| Crystal | Symmetry | System | Functional | Remark | Conduction-band effective mass [m₀] |
|---|---|---|---|---|---|
| zirconium disulfide | R-3m | freestanding sheet, 4-layer | r2SCAN+D3(BJ)-ATM | - | 0.50 |
| Si4PN3 | C2/m | - | r2SCAN meta-GGA | doubtful: the gap is so narrow that the bands may be inverted | 0.40 |
| CsHgBrI2 | P2_1/m | - | HISS | - | 0.50 |
| HfSeHBr | R3m | freestanding sheet, layer count 1 | rVV10 | doubtful | 0.41 |
| InGa3Se4 | Cm | sheet, 1 layer | DFT-LDA | - | 0.15 |
| Mg2Zn2CdSe4Te | Cm | - | DFT (PBEsol) | - | 0.11 |
| Ca2TiGeO6 | I4/m | - | r2SCAN meta-GGA | - | 0.81 |
| Ga2SeS | R3m | freestanding sheet, 2-layer | DFT-LDA | - | 0.40 |
| BSe | Fmm2 | - | revTPSS | doubtful | 0.37 |
| CuBSSe | I2_12_12_1 | - | r2SCAN+D3(BJ) | - | 0.42 |
| RbLiBr2 | Immm | - | DFT (PBEsol) | - | 0.36 |
| K5LiSb2 | R-3m | - | HSE06 hybrid DFT | - | 0.17 |